Simulation summary

compound; symmetry; system; theory; remark; result; experimental value
Mn; Im-3m; -; r2SCAN; -; "maximum magnetic moment on an individual atom 3.83 μB; μ_0M_s 0.00 T; magnitude of the spin polarization at the Fermi level 0.00 %; energy by which FM order is favored over the best competing order -259 meV per magnetic atom"; Mn (α, I-43m): ordered moment = 1.83 μB (for Mn, site II, noncollinear antiferromagnetic state, Freeman-Watson form factor, neutron diffraction)
GaY3S2; Cmcm; -; r²SCAN+rVV10; -; magnetization M 0.00 μB/atom; -
Sn12AgSr3O16; P1; -; r2SCAN; -; "ρ 5.67 g/cm^3; formation energy ΔEcp relative to the most competing phases 141 meV/atom; E_coh 4.54 eV per atom; DOS at EF 0.21 per eV per atom"; -
Ca3Al2O6; R-3; -; HSE06; -; calculated min. direct gap 5.23 eV; -
Mg2RhIn5; Cmcm; (130) surface; r2SCAN; -; E_vac − EF 3.93 eV; -
Ag3CsSe2; C2/m; -; r²SCAN+rVV10; -; "elongation ratio of the Wulff shape 1.19; flatness of the equilibrium crystal shape 1.08; percentage of total facet area from the dominant form in the equilibrium morphology 23 %; Wulff-averaged surface energy 0.44 J/m2; E_f of a 5 nm nanoparticle -0.439 eV per atom; sphericity of the Wulff shape 0.92"; -
HgMgS2; I-42d; -; r2SCAN; -; E_f -0.92 eV per atom; -
InBiSe3; R-3m; spin-unpolarized; rev-vdW-DF2; -; V/N 27.4 Å^3/atom; -
WNa4O5; P-1; (110) surface; r2SCAN; -; surface energy per unit area 0.48 J/m2; -
Hg4SiS6; Cc; -; r²SCAN+rVV10; -; E_f -0.37 eV per atom; -
PtSr6; Pnma; -; r2SCAN; -; V/N 49.5 Å^3/atom; -
BiNaO2; C2/c; -; r²SCAN+rVV10; -; magnetization M 0.00 μB/atom; -
AgPS; Pnma; interstitial carbon atom (C(i)); the study of a defect in HSE06 (in r²SCAN's lattice); -; "HSE06 defect acceptor level above the VBM 0.37 eV; HSE06 depth of the defect's deepest level from the nearer band edge 0.37 eV"; -
NASICON-type calcium zirconium phosphate; -; -; HSE06; -; calculated band-gap energy 6.34 eV; -
U3LiO8; P-6; -; HSE06; -; E_f -3.42 eV per atom; -
beryllium (Be); P63/mmc; -; r2SCAN; -; "ρ 1.89 g/cm^3; formation energy ΔEcp relative to the most competing phases -1 meV/atom; E_coh 3.80 eV per atom; DOS at EF 0.06 per eV per atom"; density = 1.85 g/cm³ (HCP, 298 K), cohesive energy = 3.36 eV per atom (heat of atomization)
Hf2CdN; Cmcm; -; r2SCAN; -; "elongation ratio of the Wulff shape 1.1; flatness of the equilibrium crystal shape 1.346; percentage of total facet area from the dominant form in the equilibrium morphology 27 %; Wulff-averaged surface energy 1.54 J/m2; E_f of a 5 nm nanoparticle -0.799 eV per atom; sphericity of the Wulff shape 0.91"; -
FeMgCaNaSi4O12; C2; (100) surface; r²SCAN+U; -; surface energy per unit area 1.58 J/m2; -
Al2Te4O11; P21/c; start: r²SCAN; GW (G₀W₀@r²SCAN); -; calculated band-gap energy 4.91 eV; -
TlTb5Te4; I4/m; interstitial Ge; r²SCAN+rVV10; 4f moments left out; "binding energy (BE) of one additional Ge atom -2.22 eV; volume change on inserting one Ge atom 31.2 Å^3; net cell magnetic moment change ΔM for one added Ge atom 0.00 μB"; -
Sn3Ti2O10; Cmm2; (010) surface; r2SCAN; -; E_vac − E_VBM 7.80 eV; -
Y4AsTe3; Cmmm; (201) surface; r2SCAN; -; r²SCAN adsorption energy E_ads of molecularly adsorbed H2 -0.18 eV; -
hafnium titanate (HfTiO4); P-1; interstitial fluorine atom (F(i)); r²SCAN, against HSE06's band edges; -; "donor transition level below the conduction band minimum 3.08 eV; acceptor ionization energy 1.84 eV; deepest defect energy level (above the VBM or below the CBM, whichever is closer) 1.84 eV"; -
Sc2GeTe4; C2/m; -; HSE06; -; V/N 29.8 Å^3/atom; -
AlFeNb6; Pm-3; -; r2SCAN; -; E_f -0.11 eV per atom; -
Li5As4; C2/m; -; r2SCAN; -; E_f -0.61 eV per atom; -
NaHgGe; P21/c; (10-1) surface; r2SCAN; -; E_vac − EF 3.57 eV; -
Ga2Zn2Tb; I4/mmm; -; r2SCAN; -; "ρ 7.96 g/cm^3; formation energy ΔEcp relative to the most competing phases -39 meV/atom; DOS at EF 0.21 per eV per atom"; -
Mo4NbSi3; I4/mcm; (211) surface; r2SCAN; -; E_vac − EF 4.50 eV; -
Zn9Pt2Ba; I41/amd; -; r2SCAN; -; V/N 16.8 Å^3/atom; -
chalcopyrite magnesium germanium diarsenide; -; gap: HSE06, wavelength: 589, thickness: 500; r²SCAN with independent particles and HSE06's gap, where absorption reaches 1 per μm; -; absorption onset (α = 1 μm⁻¹) 1.72 eV; -
Bi2Ca2O5; P-1; tin on the bismuth site (Sn(Bi)); the study of a defect (r²SCAN, against HSE06's band edges); -; defect formation energy E_f (EF at midgap, most favorable chemical potentials) 1.50 eV; -